Calculated properties

DFT (PBE) gives a (001) slab of SnS<sub>2</sub> (tin disulfide) [No. 227] (10.5 Å thin film) a mean nearest-neighbor separation of 2.548 angstrom, a slab thickness between the outermost nuclei of 8.404 angstrom and a min. internuclear distance of 2.489 angstrom.
r2SCAN+D4 gives a (100) slab of LaCuOSe (lanthanum copper oxyselenide) [No. 129] (6.0 Å thin film) (remark: doubtful: it includes the strain energy of another functional's geometry) a γ<sub>surf</sub> of 0.99 J m⁻².